Simulation summary

Within HSE06 hybrid DFT, the Si–Mo complex (Si_In–Mo_In) in bixbyite diindium trioxide [Ia-3, No. 206] (charge +2, spin 1, on the In site with 6 O at a mean 2.19 Å and the In site with 6 O at a mean 2.19 Å, about C1 symmetry, nucleus: In with 6 O at 2.12 to 2.33 Å, 3.4 Å from the atom with the most spin) (remark: rough, as it's sensitive to the k-mesh; the isotropic part lacks core polarization) is found to have an isotropic hyperfine coupling constant a_iso for ¹¹⁵In of 55.5 MHz and an anisotropic ¹¹⁵In hyperfine interaction constant b (A∥ = a + 2b) of 1.02 MHz.